## Th6PSe3S2 (space group C2/m)
r2SCAN+rVV10 results
resistivity–mean free path product along the worst axis: 18.6 ×10⁻¹⁶ Ω m²

## CrAl3 (space group I4/mmm)
r2SCAN meta-GGA results
resistivity–mean free path product along the worst axis: 30.1 ×10⁻¹⁶ Ω m²

## Ni4Cu3Ge (space group Pmma)
r2SCAN meta-GGA results
resistivity–mean free path product along the worst axis: 13.9 ×10⁻¹⁶ Ω m²

## CoNiPt6 (space group P4/mmm)
r2SCAN meta-GGA results
resistivity–mean free path product along the worst axis: 7.40 ×10⁻¹⁶ Ω m²
current spin polarization: 25 %

## La3Mg2Al7 (space group R-3m)
r2SCAN meta-GGA results
resistivity–mean free path product along the worst axis: 29.1 ×10⁻¹⁶ Ω m²

## Ca3RhBi2 (space group Pnma)
r2SCAN+rVV10 results
resistivity–mean free path product along the worst axis: 328 ×10⁻¹⁶ Ω m²

## V2MoPd9 (space group P4/mmm)
r2SCAN meta-GGA results
resistivity–mean free path product along the worst axis: 16.7 ×10⁻¹⁶ Ω m²

## CaGa (space group I4/mmm)
r2SCAN meta-GGA results
resistivity–mean free path product along the worst axis: 25.3 ×10⁻¹⁶ Ω m²

## ScZrGe (space group P4/nmm)
r2SCAN meta-GGA results
resistivity–mean free path product along the worst axis: 41.7 ×10⁻¹⁶ Ω m²

## Ca2Pd4ZnSn3 (space group P-4m2)
r2SCAN meta-GGA results
resistivity–mean free path product along the worst axis: 20.7 ×10⁻¹⁶ Ω m²

## Ag3CrO6 (space group Cmc2_1)
r2SCAN meta-GGA results
resistivity–mean free path product along the worst axis: 179 ×10⁻¹⁶ Ω m²
current spin polarization: -97 %

## PrMgRh (space group Pnma)
r2SCAN meta-GGA results
resistivity–mean free path product along the worst axis: 30.2 ×10⁻¹⁶ Ω m²

## CaMgIn5 (space group P4/mmm)
r2SCAN meta-GGA results
resistivity–mean free path product along the worst axis: 15.5 ×10⁻¹⁶ Ω m²

## La2Ga3Al5 (space group P-4m2)
r2SCAN meta-GGA results
resistivity–mean free path product along the worst axis: 17.5 ×10⁻¹⁶ Ω m²

## La2Fe5Co12 (space group R-3m)
r2SCAN meta-GGA results
resistivity–mean free path product along the worst axis: 20.5 ×10⁻¹⁶ Ω m²
current spin polarization: 80 %

## Fe2CoAl (space group P4mm)
r2SCAN meta-GGA results
resistivity–mean free path product along the worst axis: 90.0 ×10⁻¹⁶ Ω m²

## MgMnRh2 (space group P4/mmm)
r2SCAN meta-GGA results
resistivity–mean free path product along the worst axis: 14.9 ×10⁻¹⁶ Ω m²

## VFeB (space group Pmma)
r2SCAN meta-GGA results
resistivity–mean free path product along the worst axis: 46.3 ×10⁻¹⁶ Ω m²

## Mg4PdIn2 (space group Cmmm)
r2SCAN meta-GGA results
resistivity–mean free path product along the worst axis: 20.2 ×10⁻¹⁶ Ω m²

## Ce3Al (space group P21/m)
r2SCAN meta-GGA results
resistivity–mean free path product along the worst axis: 33.7 ×10⁻¹⁶ Ω m²
current spin polarization: -48 %

## Mn3Co4Sb (space group I4/mmm)
r2SCAN meta-GGA results
resistivity–mean free path product along the worst axis: 21.6 ×10⁻¹⁶ Ω m²
current spin polarization: 100 %

## CaNiZn (space group P6_3/mmc)
r2SCAN meta-GGA results
resistivity–mean free path product along the worst axis: 20.8 ×10⁻¹⁶ Ω m²

## Mg5Ag4Bi (space group P4/mmm)
r2SCAN meta-GGA results
resistivity–mean free path product along the worst axis: 18.8 ×10⁻¹⁶ Ω m²

## Mg6Zn5 (space group C2/m)
r2SCAN meta-GGA results
resistivity–mean free path product along the worst axis: 13.5 ×10⁻¹⁶ Ω m²

## FeIr3 (space group C2/m)
r2SCAN meta-GGA results
resistivity–mean free path product along the worst axis: 18.9 ×10⁻¹⁶ Ω m²

## MgCu2Si (space group Cmcm)
r2SCAN meta-GGA results
resistivity–mean free path product along the worst axis: 12.7 ×10⁻¹⁶ Ω m²

## CuSeS (space group Pmn2_1)
r2SCAN meta-GGA results
resistivity–mean free path product along the worst axis: 17.4 ×10⁻¹⁶ Ω m²

## Mg5CuAg4 (space group P4/mmm)
r2SCAN meta-GGA results
resistivity–mean free path product along the worst axis: 10.3 ×10⁻¹⁶ Ω m²

## Zr2RuPt5 (space group Pbam)
r2SCAN meta-GGA results
resistivity–mean free path product along the worst axis: 17.0 ×10⁻¹⁶ Ω m²

## Zr3MnGa3 (space group C2/m)
r2SCAN meta-GGA results
resistivity–mean free path product along the worst axis: 41.0 ×10⁻¹⁶ Ω m²

## Ti3WMo2B4 (space group Amm2)
r2SCAN meta-GGA results
resistivity–mean free path product along the worst axis: 23.7 ×10⁻¹⁶ Ω m²

## Hf3ZrAl8 (space group P3m1)
r2SCAN meta-GGA results
resistivity–mean free path product along the worst axis: 43.3 ×10⁻¹⁶ Ω m²